First-principles data

LaScIn2O6 (#164) | GGA-PBEsol | energy of formation -2.5 eV per atom
Ta2Se8I (#97) | PET-OMat-S (machine-learned potential) | energy of formation -0.5 eV per atom
Mg2GeSiO6 (Cc) | DFT-LDA (remark: doubtful: it includes the strain energy of another functional's geometry) | energy of formation -2.8 eV per atom
Ag2In (Amm2) | SCAN (remark: doubtful: it includes the strain energy of another functional's geometry) | energy of formation 0.0 eV per atom
Sn2SiGe3 (#156) | PET-OMat-S (machine-learned potential) | energy of formation 0.1 eV per atom
In3P2Sb (#21) | GGA-PBE | energy of formation -0.2 eV per atom
VNbO4 (#7) | GGA-PBE (remark: doubtful: it includes the strain energy of another functional's geometry) | energy of formation -2.5 eV per atom
Hg3CdS2Te2 (#123) | GGA-PBE | energy of formation 0.0 eV per atom
Fe2PtCo (#139) | GGA-PBEsol | energy of formation -0.1 eV per atom
HgRuP2 (#160) | GGA-PBE | energy of formation 0.1 eV per atom
Ti3S4Te2 (#164) | MACE-MPA-0 (machine-learned potential) (remark: doubtful: it includes the strain energy of another functional's geometry) | energy of formation -1.0 eV per atom
NiHgAsBr (#156) | GGA-PBEsol | energy of formation -0.2 eV per atom
LiYTe2 (#160) | GGA-PBE | energy of formation -1.1 eV per atom
ordered MgS0.6Se0.4 (#160) | GGA-PBE (remark: doubtful: it includes the strain energy of another functional's geometry) | energy of formation -1.3 eV per atom
Cd3PSb (#25) | GGA-PBE | energy of formation 0.1 eV per atom
CsAu2Cl3 (#63) | rev-vdW-DF2 (remark: doubtful: it relaxed to a cell whose proportions differ from the given one's by over 8%) | energy of formation -0.8 eV per atom
Hf2ZrTiO8 (#1) | SevenNet-0 (machine-learned potential) | energy of formation -3.4 eV per atom
SnGeSiN4 (Cm) | PET-OMat-S+D3(BJ) (machine-learned potential) | energy of formation -0.3 eV per atom
CO2 (carbon dioxide) (#154) | r²SCAN | energy of formation -0.8 eV per atom
Mg3SnZn2O6 (#8) | GGA-PBEsol | energy of formation -2.0 eV per atom
W4S5Se3 (Cm), Cm order with 35% unlike pairs | PBE+D3(BJ) | energy of formation -0.8 eV per atom
MnZn4S5 (#156) | GGA-PBEsol (remark: doubtful: it includes the strain energy of another functional's geometry) | energy of formation -0.7 eV per atom
VCoNiSi3 (R3m) | r²SCAN | energy of formation -0.4 eV per atom
Pb2ZrNbO6 (#107) | GGA-PBE (remark: doubtful: it includes the strain energy of another functional's geometry) | energy of formation -2.2 eV per atom
Ta2WCo9 (#164) | SevenNet-l3i5 (machine-learned potential) | energy of formation -0.2 eV per atom
Co3Pd3In2Sb2 (#25) | PET-OMat-S (machine-learned potential) | energy of formation -0.1 eV per atom
SnPt2Te6 (P-3m1) | rev-vdW-DF2 | energy of formation -0.3 eV per atom
LaLiH2F2 (#160) | PBE+D3(BJ) | energy of formation -2.1 eV per atom
TaW2Mo (#10) | GGA-PBE | energy of formation -0.1 eV per atom
YVAl6 (#65), Amm2 atomic arrangement with 80% mixed pairs | r²SCAN (remark: doubtful: it includes the strain energy of another functional's geometry) | energy of formation -0.3 eV per atom
CaAl2ZrO6 (#44) | GGA-PBEsol | energy of formation -3.2 eV per atom
NdNiO3 (Pm-3m) | GGA-PBEsol (remark: not the ground state) | energy of formation -2.2 eV per atom